Calculated properties

AlAs/GaSb (cation first, ε = +0% in GaSb)
functional: our DFT code (r2SCAN)
remark: positive if it keeps its carrier in the second material
valence band offset: 0.691 eV
conduction band offset: 0.0778 eV

VV⁰ in 3C-SiC with back Sn+Sn at (−0.2, −0.2, −0.2)% strain
functional: our DFT code (PBE, 216 sites)
zero-field splitting D: 965.9 MHz
contact coupling a of ¹³C at C1: 80.5 MHz
dipolar coupling b of ¹³C at C1: 19.2 MHz

HNa3S3Si (space group R3m)
functional: DFT-r2SCAN
energy of formation: -1.06 eV/atom

GdRhSi3 (space group I4mm)
functional: DFT-r2SCAN
volume: 17.0 Å³/atom

ScH3 (space group Fm-3m), (111) surface, another cut
functional: r2SCAN+rVV10
surface energy: 0.67 J/m2

CaH6Pt (space group R-3m)
functional: DFT-r2SCAN
volume: 9.3 Å³/atom

Te2I (space group P4/nmm), compare: structure
functional: LDA against the same structure
energy in LDA above the lower structure in its try's report: 50 meV per atom

Al3BO6 (space group P2_1)
functional: DFT-HSE06
calculated least direct gap: 7.77 eV

Ac3AlBaTe3 (space group Pm-3m), (310) slab
functional: r2SCAN+rVV10
surface energy: 0.72 J/m2

Ga-doped (10^20.3 cm⁻³) GeSi with x_Si = 50% and a growth temperature of 750 °C
functional: VASP (PBEsol with hybrid band edges)
log10 of the holes per cm³: 20.30
log10 of the compensating charge per cm³: 16.39
log10 of the solubility per cm³: 19.98
supersaturation: 0.157 eV

GaAlO3 (space group Pna21)
functional: DFT-PBEsol
net moment: 0.00 μB/atom

Cu4Pd (space group P4_2/m)
functional: DFT-PBE
energy of formation: -0.07 eV/atom

Ba3Gd2Lu2O9 (space group R3)
functional: DFT-r2SCAN
net moment: 0.00 μB/atom

AuPtSr2 (space group Fm-3m), (110) slab
functional: DFT-r2SCAN
surface energy: 0.64 J/m2

AsTe2Th2 (space group Cmcm)
functional: DFT-r2SCAN
volume: 31.8 Å³/atom

BIrNa2 (space group P-3m1), (0001) slab
functional: DFT-r2SCAN
surface energy: 1.11 J/m2

RuY (space group Pm-3m), (211) slab
functional: DFT-PBE
surface energy: 1.61 J/m2

CdLaNi4 (space group Pmma), H_i center
functional: DFT-r2SCAN
binding energy of one added H atom: 0.36 eV
volume that one added H atom takes up: 3.7 Å³
change of the cell's net moment with one H atom added: 0.00 μB

Bi4K3Te8 (space group R-3m), (01-12) slab, another cut
functional: DFT-r2SCAN
surface energy: 0.20 J/m2

Li2PdAu (space group Fm-3m), (311) surface
functional: DFT-r2SCAN
surface energy: 1.07 J/m2

Ba2YPaO6 (space group P21/c)
functional: DFT-r2SCAN
energy of formation: -3.65 eV/atom

Pt2Si2Sr (space group P4/nmm)
functional: DFT-r2SCAN
net moment: 0.00 μB/atom

Ac2LiO6Ta (space group R-3), Va_O[0] center
functional: DFT-r2SCAN
change of the net moment by a vacancy: 0.00 μB

O7PbV2 (space group R-3)
functional: r2SCAN+U
density: 3.97 g/cm³
energy above competing phases: 30 meV/atom